With DFT-r2SCAN, we obtain for CdSe5Zn4 [R3m] a conduction-band effective mass of 0.13 m0.

Calculations on Cl7Cu2Sn2 [C2/m] with r2SCAN+rVV10 yield a conduction-band effective mass of 13.00 m0.

With DFT-r2SCAN, we obtain for MnSe2Zn [R3m] a conduction-band effective mass of 0.20 m0.

Calculations on As2CsK3Na2 [P3m1] with r2SCAN+rVV10 yield a conduction-band effective mass of 0.17 m0.

Calculations on Rb2Cu2SeS [Amm2] with r2SCAN+rVV10 yield a conduction-band effective mass of 0.39 m0.

With r2SCAN+U, we obtain for CaCo2O12Si4 [C2] a conduction-band effective mass of 18.00 m0.

Calculations on CsH2RbS2 [Pm] with r2SCAN+rVV10 yield a conduction-band effective mass of 0.43 m0.

With DFT-r2SCAN, we obtain for PaCu4Ag [F-43m] a conduction-band effective mass of 13.00 m0.

Calculations on La3Mg2O9Ru [P2_1/c] with DFT-r2SCAN yield a conduction-band effective mass of 18.00 m0.

With r2SCAN+rVV10, we obtain for C15H10Cl2O2 [P-1] a conduction-band effective mass of 3.80 m0.

Calculations on NbSe4V2 [C2/m] with DFT-r2SCAN yield a conduction-band effective mass of 1.70 m0.

With DFT-r2SCAN, we obtain for F6Li3Rh [R-3] a conduction-band effective mass of 11.00 m0.